Calculated properties

La (0001) (P63/mmc) on top of AlGaN2 (010) (Pmc21) [wurtzite (10-10)] by r2SCAN+rVV10 → closest atomic contact across the interface 2.53 angstrom, interface dipole -0.762 eV
P63/mmc Lu(0001) on Fd-3m C(100) by r2SCAN+rVV10 → closest atomic contact across the interface 2.17 angstrom
Ca2PI (10-11) (R-3m) on top of CaAl4O7 (11-1) (C2/c) by r2SCAN+rVV10 → closest atomic contact across the interface 2.26 angstrom
P4/nmm Ba2OTe(001) on P-43m Cu3TaSe4(100) by r2SCAN+rVV10 → closest atomic contact across the interface 2.49 angstrom
NiSi (111) (Pnma) on top of InAs (100) (F-43m) by r2SCAN+rVV10 → closest atomic contact across the interface 2.28 angstrom, interface dipole 0.0513 eV
C (0001) (P63/mmc) on top of Ca2GeO4 (100) (Pnma) by r2SCAN+rVV10 → closest atomic contact across the interface 2.82 angstrom, interface dipole 0.000379 eV
PdCoO2 (0001) (R-3m) on top of InVO4 (001) (Cmcm) by r2SCAN+rVV10 → closest atomic contact across the interface 1.96 angstrom, interface dipole -1.14 eV
Au (110) (Fm-3m) on top of ZrO2 (110) (Fm-3m) by r2SCAN+rVV10 → closest atomic contact across the interface 2.29 angstrom, interface dipole 1.35 eV
NbGa3 (101) (I4/mmm) on top of Ca3SnO (100) (Pm-3m) by r2SCAN+rVV10 → closest atomic contact across the interface 2.00 angstrom, interface dipole 2.48 eV
P4/mmm PdHg(101) on Pbca HfO2(010) by r2SCAN+rVV10 → closest atomic contact across the interface 2.20 angstrom, interface dipole 0.0985 eV
Fm-3m TiN(100) on I-42d AgGaTe2(110) by r2SCAN+rVV10 → closest atomic contact across the interface 2.72 angstrom, interface dipole -2.23 eV
MnGa (101) (P4/mmm) on top of CaAl4O7 (100) (C2/c) by r2SCAN+rVV10 → closest atomic contact across the interface 2.03 angstrom, interface dipole 1.68 eV
ThIr5 (0001) (P6/mmm) on top of GaS (0001) (P63/mmc) by r2SCAN+rVV10 → closest atomic contact across the interface 2.29 angstrom, interface dipole 0.838 eV
Fm-3m Al(100) on R-3m CdCN2(01-12) by r2SCAN+rVV10 → closest atomic contact across the interface 1.89 angstrom, interface dipole 0.869 eV
P42/mnm MoO2(100) on P42/mnm MgTa2O6(101) by r2SCAN+rVV10 → closest atomic contact across the interface 1.89 angstrom, interface dipole 1.22 eV
Rh (111) (Fm-3m) on top of B6O (0001) (R-3m) by r2SCAN+rVV10 → closest atomic contact across the interface 2.07 angstrom, interface dipole -0.238 eV
Fm-3m NiSi2(110) on P4mm BaTiO3(100) by r2SCAN+rVV10 → closest atomic contact across the interface 1.68 angstrom, interface dipole 0.489 eV
Pm-3n Mo3Ga(110) on R-3c AlF3(11-20), fit 3 by r2SCAN+rVV10 → closest atomic contact across the interface 2.11 angstrom, interface dipole -1.30 eV
Ag (110) (Fm-3m) on top of PrScO3 (001) (Pnma) by r2SCAN+rVV10 → closest atomic contact across the interface 2.20 angstrom, interface dipole 0.426 eV
NiAl (111) (Pm-3m) on top of GaP (111)B (F-43m), lattice match 3 by r2SCAN+rVV10 → closest atomic contact across the interface 2.16 angstrom, interface dipole 0.00335 eV
ScPt3 (110) (Pm-3m) on top of RbBr (110) (Fm-3m) by r2SCAN+rVV10 → closest atomic contact across the interface 2.65 angstrom, interface dipole 1.85 eV
HoS (100) (Fm-3m) on top of AlGaAs2 (100) (P-4m2) [zincblende (110)] by r2SCAN+rVV10 → closest atomic contact across the interface 2.86 angstrom, interface dipole -2.58 eV
C (0001) (P63/mmc) on top of K2S (111) (Fm-3m) by r2SCAN+rVV10 → closest atomic contact across the interface 3.15 angstrom, interface dipole 1.18 eV
SrTiN2 (001) (P4/nmm) on top of LaAlO3 (01-12) (R-3c) by r2SCAN+rVV10 → closest atomic contact across the interface 2.34 angstrom
Al (111) (Fm-3m) on top of Na2PtO2 (011) (Immm) by r2SCAN+rVV10 → closest atomic contact across the interface 1.84 angstrom, interface dipole 2.21 eV
RuAl (100) (Pm-3m) on top of InGaO3 (0001) (P63/mmc), lattice match 4 by r2SCAN+rVV10 → closest atomic contact across the interface 1.92 angstrom, interface dipole -0.744 eV
Mo3Ge (100) (Pm-3n) on top of RuSb2 (101) (Pnnm) by r2SCAN+rVV10 → closest atomic contact across the interface 2.64 angstrom, interface dipole -0.802 eV
Ni3Se2 (10-11) (R32) on top of BaS (100) (Fm-3m) by r2SCAN+rVV10 → closest atomic contact across the interface 2.15 angstrom, interface dipole 1.35 eV
TaN (10-11) (P-6m2) on top of CuSbS2 (001) (Pnma) by r2SCAN+rVV10 → closest atomic contact across the interface 2.40 angstrom, interface dipole -1.05 eV
AlB2 (10-12) (P6/mmm) on top of Sr3P4 (100) (Fdd2), lattice match 3 by r2SCAN+rVV10 → closest atomic contact across the interface 1.98 angstrom
CuTe (001) (Pmmn) on top of GeO2 (100) (P42/mnm) by r2SCAN+rVV10 → closest atomic contact across the interface 3.32 angstrom, interface dipole -1.17 eV
Ge2ON2 (100) (Cmc21) on top of SiO2 (101) (P41212), lattice match 2 by r2SCAN+rVV10 → closest atomic contact across the interface 1.61 angstrom